First-principles data

## SrB2O4 (Aea2)
r²SCAN results
heat of formation: -2.91 eV atom⁻¹

## BaZnMoF₇ (P2₁/c)
r2SCAN+U results
calculated smallest valence-to-conduction band separation at the same k-point: 4.49 eV

## MgHf₂N₃ (Cmmm)
r²SCAN results
incompressibility: 247 GPa

## SrTcO₃ (Imma)
r²SCAN results
cell volume per atom: 12.4 A^3/atom

## stannite Cu2ZnSiTe4 (I-42m)
r²SCAN results
heat of formation: -0.23 eV atom⁻¹

## Ta₂O₃Cl₃ (P4/mmm), gap: G0W0, wavelength: 589, thickness: 500
r²SCAN results
calculated Kane energy EP of the lowest direct interband transition: 0.00 eV

## LiSc₂CoC₄ (Immm)
r²SCAN results
heat of formation: -0.27 eV atom⁻¹

## Ni₆Si₂B (P6̄2m)
GGA-PBEsol results
elastic shear modulus: 85 GPa
Young's modulus (Y): 228 GPa

## SnGe₂Si (I4̄2d), (001) face
r²SCAN results
surface energy per unit area: 1.07 J/m2

## CrTiO₃ (C2)
r2SCAN+U results
heat of formation: -2.74 eV atom⁻¹

## KSnSb (R3̄m), temperature: 300, bands: hse06, carriers: electrons, doping: 19
r2SCAN's bands fitted to HSE06's (with spin-orbit coupling) results
electronic band gap used (HSE06 hybrid functional, spin-orbit effects included): 0.65 eV

## Sb₃AsO₆ (P2₁)
HSE results
heat of formation: -1.24 eV atom⁻¹

## Ta₃Ru₂ (R3̄m)
r²SCAN results
incompressibility: 255 GPa

## MoO₃ (R3c), gap: G0W0, wavelength: 193, thickness: 500
r2SCAN+U with independent particles and G0W0's gap results
variation of the optical absorption onset with polarisation: 0.14 eV
absorption coefficient at 193 nm: 153.72 per μm
theoretical maximum solar cell efficiency for a film 500 nm thick: 0.0 %
electronic contribution to the relative permittivity at the independent-particle level: 5.27
constringence: 18.3
experimental value: MoO3 (Pnma): electronic permittivity 5.31

## Mg2CdAs2 (Fdd2), start: r²SCAN
G0W0@r2SCAN results
min. Eg^dir (G0W0, r2SCAN start): 1.47 eV
difference between the direct and fundamental band gaps (G0W0 from r2SCAN): 0.00 eV

## Na₄Pd₂O (P4/nmm), (101) face
r²SCAN results
surface energy per unit area: 0.48 J/m2